DFT results

At the PBEsol+SOC level, hexagonal terbium(III) oxide (biaxially strained by -1% in the (0001) plane) shows a density of states within about 0.2 eV of the Fermi level of 2.628 states/eV per atom, a largest spin moment on one atom of 5.751 μB and a largest orbital moment on one atom, in size of 1.638 μB.
According to LDA, CaAlBr6 in Fm-3m has a density of states within about 0.2 eV of the Fermi level of 0.824 states/eV per atom.
At the r2SCAN+D3(BJ)+SOC level, Sr3C in Cmme (at 2 GPa) shows a density of states within about 0.2 eV of the Fermi level of 0.976 states/eV per atom.
According to r²SCAN, TiPt7 in I4/mmm (-0.5% biaxial strain in the (001) plane) has a density of states within about 0.2 eV of the Fermi level of 0.894 states/eV per atom, an energy relative to the unstrained cell of 0.891 meV/atom and a mean in-plane stress, positive in tension of -1.662 GPa.
According to LAK, ZrPd8 in I4/mmm (under an applied pressure of 8 GPa) has a density of states within about 0.2 eV of the Fermi level of 0.780 states/eV per atom.
According to LDA, In2B3As3Sb2 in Imm2 has a density of states within about 0.2 eV of the Fermi level of 0.409 states/eV per atom.
According to LDA (VWN), Np2Pt2Sn in P4/mbm has a density of states within about 0.2 eV of the Fermi level of 3.441 states/eV per atom, a spin polarisation near the Fermi level of 81.18 % and a largest spin moment on one atom of 3.312 μB.
At the HSE06 level, Ga5N4As in R3m shows a density of states within about 0.2 eV of the Fermi level of 0.036 states/eV per atom.